DFT results

Ti4SnTe8 (space group F-43m) was studied in SevenNet-l3i5 (machine-learned potential) (remark: without LO-TO splitting), where its highest optical phonon frequency at Γ equals 225 cm-1.
The (100) surface of SrCuPtGe2 (space group I-4m2) (8.6 Å film) was studied in HISS, where its E_vac − EF equals 3.86 eV.
Ga2Pd3Mg3(001) (space group #63) (19.6-Å-thick slab) was studied in r2SCAN-L, where its calculated electronic band gap equals 0.00 eV.
GaNb4Sb2 (space group #140) was studied in GAM, where its near-Fermi-level density of states (DOS, window half-width ≈ 0.4 eV) equals 0.519 states/eV per atom.
ZnGeSbP (space group #24) was studied in rSCAN (remark: doubtful: it includes the strain energy of another functional's geometry), where its E_f equals -0.10 eV per atom.
ZnNiRh4(100) (space group #12) (13.0-Å-thick slab) was studied in r2SCAN, where its near-Fermi-level density of states (DOS, window half-width ≈ 0.2 eV) equals 1.494 states/eV per atom.
Within HSE12s, MoV2B4(100) (space group #71) (6.0-Å-thick slab) is found to have an E_vac − EF of 4.61 eV.
Within HSE06, a (001) slab of ZnRhMg (≈14-Å-thick layer with the outermost Mg substituted by Ag, indices in the ordered crystal's lattice basis) is found to have a near-Fermi-level density of states (DOS, window half-width ≈ 0.2 eV) of 0.227 states/eV per atom.
Sr_{Zr} in ZrSi2 (space group #15) (on 1 of 10 sublattice sites) was studied in r2SCAN+rVV10, where its near-Fermi-level density of states (DOS, window half-width ≈ 0.4 eV) equals 0.196 states/eV per atom.
In2TaTi3 (space group #123) was studied in PBEsol, where its bulk modulus K equals 119 GPa.
Within HSE12s+SOC, a (100) slab of Sn2ZnPdSr (≈9-Å-thick layer with the outermost Pd substituted by Pt, indices in the ordered crystal's lattice basis) is found to have a calculated electronic band gap of 0.00 eV.
Within r2SCAN, Cd2STe(11-20) (space group #160) (6.5-Å-thick slab) is found to have a mean NN distance of 2.573 Å, a separation of the film's two opposite outermost atomic planes of 5.075 Å and a minimum distance between any two atoms of 2.470 Å.
Within MACE-MPA-0 (machine-learned potential), C substituting for N (site 5 of 7) in InGa2Al4N7 (space group R3m) (1 in 21) is found to have a substitution energy E_sub of 2.83 eV.
Tl2CaI4(100) (space group #12) (19.6-Å-thick slab) was studied in HSE06 (remark: doubtful: it includes the strain energy of another functional's geometry), where its γ_surf equals 0.04 J/m2.
MoYO4 (space group #141) was studied in r2SCAN, where its E_f equals -2.80 eV per atom.
ZnSnCdO3(010) (space group #11) (6.6-Å-thick slab) was studied in TM, where its ionization potential (IP) equals 5.00 eV.
Within r2SCAN+rVV10, Rh substituting for Ni in Rb3NiO2 (space group P42/mnm) (1 in 4) is found to have a total magnetization of the cell of 5 Bohr magnetons and a maximum local spin moment of 1.168 Bohr magnetons.
Within HSE12s+SOC, AlTaTiN(11-20) (space group #187) (7.5-Å-thick slab) is found to have an E_vac − EF of 3.47 eV.
Within DD-PBE0+SOC, Se substituting for Te (site 3 of 4) in GeBi4Te7 (space group P-3m1) (14.3% Se) is found to have a calculated energy gap between occupied and unoccupied states of 0.131 eV.
C_{N} (site 3 of 4) in ZrHf7N8 (space group #2) (on 1 of 16 sublattice sites) was studied in HSE06 (remark: doubtful: it includes the strain energy of another functional's geometry), where its substitution energy E_sub equals 0.94 eV.
Within PBEsol, B_{Ga} (next to 1 As and 3 P) in Ga3InP3As (space group #38) (on 1 of 12 sublattice sites) is found to have a substitution energy E_sub of 1.32 eV.
The (101) surface of BaSr4Ca (space group P4/mmm) (13.3 Å film) was studied in HSE06, where its E_vac − EF equals 2.50 eV.
Within PBEsol, TeSe(010) (space group #19) (9.9-Å-thick slab) (remark: doubtful) is found to have an E_vac − EF of 4.84 eV.
Within HSE06, SnAgMg(110) (space group #216) (4.6-Å-thick slab) is found to have a calculated electronic band gap of 0.00 eV.
Within MACE-MPA-0 (machine-learned potential), Cu substituting for Ni (11-fold site) in Ni6HfGe4 (space group P-6m2) (1 in 18) is found to have a substitution energy E_sub of 0.71 eV.
The (11-20) surface of La2CoCuO6 (space group R-3) (5.5 Å film) was studied in r2SCAN, where its E_vac − EF equals 5.36 eV.
Within PBEsol, V_{Se}^{0} in MnCd4Se4Te (space group #82) (30-atom host supercell) is found to have a total magnetization of the cell of 15 Bohr magnetons and a maximum local spin moment of 4.256 Bohr magnetons.
In4Pt16Ce3La (space group #215) was studied in HSE06 (remark: doubtful: it includes the strain energy of another functional's geometry), where its enthalpy of mixing ΔH_mix from the F-43m end members CePt4In and LaPt4In equals 3.023 meV/atom.
Hg2U(11-20) (space group #191) (10.1-Å-thick slab) was studied in r2SCAN, where its near-Fermi-level density of states (DOS, window half-width ≈ 0.2 eV) equals 0.909 states/eV per atom, its spin polarization near the Fermi level equals 11.19 % and its maximum local spin moment equals 3.158 Bohr magnetons.
The (001) surface of Ti2Rh3 (space group I4/mmm) (22.4 Å film) was studied in HSE12 (remark: doubtful: it includes the strain energy of another functional's geometry), where its γ_surf equals 1.66 J/m2.
Ni6Ge2Si (space group #189) was studied in HSE06 (remark: doubtful: it includes the strain energy of another functional's geometry), where its E_f equals -0.44 eV per atom.
Within PBEsol, a (10-10) slab of ZnTi2N (approx. thickness 13 Å, Zr instead of the outermost Ti) is found to have a mean NN distance of 2.203 Å, a thickness d from the bottommost to the topmost atom of 11.77 Å and a first-neighbor distance from a substitutional site to the film's host atoms of 2.156 Å.